Compound & Space group & System & Method & Remark & Electron affinity χ [eV] & observed \\
\hline
CuAu-I ordered InGaAs$_{2}$ & - & (112) surface, terminated by As over InGa, from the bulk band edges & r²SCAN+rVV10 & - & 4.66 & - \\
Bi$_{13}$O$_{20}$ & I23, cubic & (110) surface, terminated by half a layer of Bi over 3 O, from the bulk band edges & DFT (r2SCAN) & - & 4.21 & - \\
LaCuO$_{2}$ & P6$_{3}$/mmc, hexagonal & (10$\bar{1}$2) surface, terminated by half a layer of O over half a layer of O and CuO, from the bulk band edges & DFT (r2SCAN) & - & 1.89 & - \\
SrLa2RhO6 & P21/c & (10-1) surface, ending in O over O, O and La, from the bulk band edges & hybrid DFT (HSE06) & - & 3.08 & - \\
MgHgCd$_{2}$S$_{4}$ & I$\bar{4}$2m, tetragonal & (001) surface, terminated by half a layer of Cd over 2 S, from the bulk band edges & hybrid DFT (HSE06) & - & 4.03 & - \\
C$_{20}$H$_{12}$FeN$_{8}$Pd & P$\bar{1}$, triclinic & ($\bar{1}$11) surface, terminated by H over H (out of CH), half a layer of N, half a layer of C, C, half a layer of N, C (out of CH), CH$_{2}$ and C, from the bulk band edges & r²SCAN+rVV10 & - & 3.31 & - \\
orthorhombic calcium zirconium oxide & Pnma, orthorhombic & (010) surface, terminated by CaO over O, from the bulk band edges & hybrid DFT (HSE06) & - & 0.08 & - \\
SnO & Cmce & (110) surface, ending in O over Sn, pattern: 1 of 2 that end so, from the bulk band edges & hybrid DFT (HSE06) & - & 3.23 & SnO (P4/nmm): electron affinity = 3.8 eV (printed film about 4 nm thick, UPS) \\
CdZnGe$_{2}$As$_{4}$ & I$\bar{4}$, tetragonal & (001) surface, terminated by half a layer of CdGe over 2 As, from the bulk band edges & DFT (r2SCAN) & - & 4.14 & - \\
Ba$_{3}$GeO$_{5}$ & P4/ncc, tetragonal & (100) surface, terminated by Ba over O, from the bulk band edges & hybrid DFT (HSE06) & - & -0.68 & - \\
KGdGeS4 & P21 & (001) surface, ending in K over S, from the bulk band edges & r²SCAN+rVV10 & - & 1.67 & - \\
Cu$_{2}$CdSiTe$_{2}$S$_{2}$ & C2, monoclinic & (110) surface, terminated by half a layer of Cd over S, from the bulk band edges & hybrid DFT (HSE06) & - & 3.99 & - \\
MgZnTeSe & R3m, rhombohedral & (10$\bar{1}$4) surface, terminated by Mg over TeSe, from the bulk band edges & hybrid DFT (HSE06) & - & 3.25 & - \\
La5Nb2O12 & C2/m & (100) surface, ending in 2 La over 4 O, from the bulk band edges & DFT (r2SCAN) & The ionisation energy lies outside the usual range, so it may be wrong & 0.63 & - \\
C$_{3}$H$_{6}$N$_{7}$NaO$_{2}$ & C2/c, monoclinic & (11$\bar{2}$) surface, terminated by half a layer of Na$_{2}$H$_{6}$ over CH$_{2}$NO$_{2}$, from the bulk band edges & hybrid DFT (HSE06) & - & 1.50 & - \\
hexagonal Sm3MnAlS7 & P63, hexagonal & (11-20) surface plane, terminated by a half-occupied layer of S over S (out of SmS2), Sm, SmS (out of SmS2), a half-occupied layer of S and Sm, from the bulk band edges & DFT (r2SCAN) & 4f levels left out & 4.08 & - \\
W3Te2Se4 & P-6m2 & (0001) surface, ending in Se over W, Se and Te, from the bulk band edges & hybrid DFT (HSE06) & - & 3.84 & - \\
Ca10V3O12(PO4)3F2 & P-6 & (10-11) surface, ending in O over half a plane of Ca, O, O and CaOP, from the bulk band edges & hybrid DFT (HSE06) & - & 1.85 & - \\
C$_{4}$H$_{14}$Br$_{4}$N$_{2}$Pb & P$\bar{1}$, triclinic & (001) surface, terminated by 2 Br over 2 Pb, 2 Br, 2 H, 2 H and N, from the bulk band edges & r²SCAN+rVV10 & - & 3.30 & - \\
Al$_{7}$BN$_{8}$ & Cm, monoclinic & (010) surface, terminated by Al$_{3}$BN$_{4}$ over N, from the bulk band edges & DFT (r2SCAN) & - & 1.90 & - \\
skutterudite Rh$_{2}$Ge$_{3}$Se$_{3}$ & - & (01$\bar{1}$2) surface, terminated by Se over Ge, from the bulk band edges & hybrid DFT (HSE06) & - & 3.93 & - \\
Ge2TeS & P21/m & (10-1) surface, ending in Ge over Te, from the bulk band edges & DFT (r2SCAN) & - & 3.94 & - \\
PNF$_{2}$ & Cmc2$_{1}$, orthorhombic & (100) surface, terminated by F over PN, from the bulk band edges & hybrid DFT (HSE06) & - & 0.90 & - \\
hafnium disulphide & P2$_{1}$/m, monoclinic & (101) surface, terminated by S over S and Hf, from the bulk band edges & DFT (r2SCAN) & - & 5.20 & - \\
lead titanium oxide & P2/c, monoclinic & (010) surface, terminated by Pb over 2 O and Ti, from the bulk band edges & hybrid DFT (HSE06) & - & 1.78 & - \\
LiClO$_{4}$·3H$_{2}$O & P6$_{3}$mc, hexagonal & (11$\bar{2}$0) surface, terminated by half a layer of H over half a layer of H and O, from the bulk band edges & hybrid DFT (HSE06) & - & 0.73 & - \\
Y$_{3}$CoAlS$_{7}$ & P6$_{3}$, hexagonal & (10$\bar{1}$0) surface, terminated by half a layer of Co over S, S, S, Y, Y, S, AlS, Y, S, S, S, S, Y, AlS, S, Y, Y, S, S, S and 2 Co, from the bulk band edges & DFT (r2SCAN) & - & 5.15 & - \\
vanadium trioxide & Iba2, orthorhombic & (110) surface, terminated by V over 3 O, from the bulk band edges & hybrid DFT (HSE06) & - & 2.86 & - \\
Mg$_{2}$NiO$_{3}$ & Immm, orthorhombic & (103) surface, terminated by Mg$_{2}$NiO$_{3}$ over Mg$_{2}$NiO$_{3}$, from the bulk band edges & hybrid DFT (HSE06) & - & 0.35 & - \\
AgPb$_{4}$O$_{4}$Cl & P4/n, tetragonal & (101) surface, terminated by Pb over OCl and AgPb, from the bulk band edges & r²SCAN+rVV10 & - & 3.19 & - \\
platinum monosulfide & P4$_{2}$/m, tetragonal & (001) surface, terminated by half a layer of Pt over 2 S, from the bulk band edges & DFT (r2SCAN) & - & 5.56 & - \\
Sr$_{3}$MgGe$_{2}$ & Ibam, orthorhombic & (010) surface, terminated by Sr over Ge, from the bulk band edges & hybrid DFT (HSE06) & - & 1.75 & - \\